DFT results

[r2SCAN] Sc2 Se1 Y1 (No. 63): Weiss temperature = 64 K
[r2SCAN+U] Br1 Eu1 I1 (No. 62): Weiss temperature = 3.3 K
[r2SCAN] Cu4 Ni1 S4 (No. 121): Weiss temperature = -41 K
[r2SCAN] spinel ZnMn₂O₄: Weiss temperature = -257 K [measured: Curie-Weiss temperature = -537 K (spinel)]
[r2SCAN] Ag2 Al1 Cu1 O4 (No. 10): Weiss temperature = -52 K
[r2SCAN] Sr2FeRhO6 (Fm-3m): Weiss temperature = 1.3 K
[r2SCAN] Fe1 P1 Pt1 (No. 129) (remark: The state that began with all its spins parallel has moments of quite other sizes, and lies 54 meV per spin above this order in r2SCAN, which is far less than in the model. So its spins don't follow the model, and none of these values can be relied on): Weiss temperature = -753 K
[r2SCAN] Fe1 Nb6 Pt1 (No. 200): Weiss temperature = -347 K, maximum magnon velocity = 49 km s⁻¹
[r2SCAN] YFeAl4 (Pmma) (remark: The state that began with all its spins parallel has moments of quite other sizes, and lies 33 meV per spin above this order in r2SCAN, which is far less than in the model. So its spins don't follow the model, and none of these values can be relied on): Weiss temperature = -176 K
[r2SCAN] SrMn2O4 (Pmmn): Weiss temperature = -342 K
[r2SCAN] In1 O4 Ru1 (No. 13): Weiss temperature = -411 K
[r2SCAN] C2 Mn2 Y1 (No. 70): Weiss temperature = -106 K
[r2SCAN] Fe2 Ge2 Th1 (No. 139) (remark: With all its spins parallel, the crystal lies 11 meV per spin above this order in r2SCAN, which is far less than in the model. So its spins don't follow the model, and none of these values can be relied on): Weiss temperature = -153 K
[r2SCAN] Co2 Ni1 Sc4 (No. 166) (remark: The state that began with all its spins parallel has lost its moments, and lies 11 meV per spin above this order in r2SCAN, which is far less than parallel spins do in the model. So its spins don't follow the model, and none of these values can be relied on): Weiss temperature = -94 K
[r2SCAN] Al1 B4 Cr3 (No. 47): Weiss temperature = -139 K
[r2SCAN] Fe1 Nb1 Ta1 (No. 46): Weiss temperature = 387 K, smallest spin wave velocity = 57 km s⁻¹
[r2SCAN] Ca1 Mn1 O3 (No. 63): Weiss temperature = -209 K
[r2SCAN] Ba1 Mo1 O3 (No. 20): Weiss temperature = -120 K, smallest spin wave velocity = 18 km s⁻¹
[r2SCAN] Cl3 Fe1 Mn7 O10 (No. 225): Weiss temperature = -330 K
[r2SCAN] Co1 Cr1 Mo1 (No. 74): Weiss temperature = -100 K
[r2SCAN+U] Eu1 Sn1 Zn1 (No. 62): Weiss temperature = 24 K
[r2SCAN] Ga1 In1 Ti6 (No. 187): Weiss temperature = -437 K
[r2SCAN] Al1 Bi2 Ti4 (No. 140): Weiss temperature = 250 K
[r2SCAN] In2 Ir1 Mg1 O6 (No. 146): Weiss temperature = 11 K
[r2SCAN+U] Eu1 Gd1 H6 Na1 (No. 143): Weiss temperature = -26 K
[r2SCAN] hexagonal LuFeO₃ (No. 185): Weiss temperature = -983 K
[r2SCAN] Cu2 Mn3 O8 (No. 12): Weiss temperature = -113 K
[r2SCAN] Ir2 Ni2 Ru1 (No. 71): Weiss temperature = 190 K
[r2SCAN] Al1 Ni1 S7 Y3 (No. 173): Weiss temperature = -116 K
[r2SCAN] Ba1 Fe2 N4 Sr2 (No. 71): Weiss temperature = -1010 K
[r2SCAN] Mn9 O16 Zn3 (No. 115): Weiss temperature = -318 K
[r2SCAN] Nb5 Sn2 Ti1 (No. 115): Weiss temperature = -32 K